compound; space group; theory; lightness (L*); CIELAB a*; yellowness (b*); C*
CaPt2Al9; I41/amd; r²SCAN; 85; 1; 1; 2